r2SCAN+rVV10 run on triclinic WTe3O12 [P-1] finished: E_f = -1.33 eV atom⁻¹
r2SCAN+rVV10 run on MgGa2O4(001) with a Pt(001) overlayer finished: interfacial spacing d = 2.19 Å
r2SCAN+rVV10 run on Co2Si(001)/CaSe(100) interface finished: minimum atom–atom distance between film and substrate = 2.47 Å, dipole-induced potential shift at the interface = 1.65 eV
r2SCAN+rVV10 with HSE06 band edges run on VH2(110)/BAs(110) (remark: this method failed a lab check: a barrier's change between two metals on one substrate) finished: Schottky barrier to the conduction band = 1.37 eV, Schottky barrier to the valence band = 0.383 eV
DFT (r2SCAN) run on tetragonal Cu2Hf2Th2O [I4/mmm] finished: ρ_calc = 11.42 g/cc, energy relative to competing phases = 176 meV atom⁻¹, cohesive energy (E_coh) = 5.86 eV atom⁻¹, DOS at the Fermi level = 0.68 per eV per atom
r2SCAN+rVV10 run on Fm-3m SrS(100) on Fm-3m NiO(100) finished: work of separation = 0.765 J/m^2, minimum atom–atom distance between film and substrate = 2.62 Å, dipole-induced potential shift at the interface = -1.02 eV
r2SCAN+rVV10 with HSE06 band edges run on I4/mmm In(101) on P63/mmc Al5C3N(0001) (remark: this method failed a lab check: a barrier's change between two metals on one substrate) finished: Schottky barrier to the conduction band = 0.455 eV, Schottky barrier to the valence band = 1.85 eV
r2SCAN with HSE06 band edges run on film of VSi2 on ZnS(110) (remark: this method failed a lab check: a barrier's change between two contacts on one III–V crystal; this method failed a lab check: a barrier's change between two nitrides or other such compounds on Si or Ge) finished: Schottky barrier to the conduction band = 1.80 eV, Schottky barrier to the valence band = 1.56 eV